Calculated properties

Formula	Functional	Remark	Log10 of the forward rate constant in s⁻¹ (200 °C)	Log10 of the forward rate constant in s⁻¹ (300 °C)	Log10 of the forward rate constant in s⁻¹ (400 °C)	Log10 of the backward rate constant in s⁻¹ (300 °C, per site at unit coverages)
loss of Cl from Al(N(CH₃)₂)Cl* to form Al(N(CH₃)₂)* and Cl* on the mixed Al/Co termination of CoAl(110)	harmonic transition-state theory on optB88-vdW//rev-vdW-DF2	the same calculation in rev-vdW-DF2 missed its lab check on barriers	7.3	8.4	9.1	9.0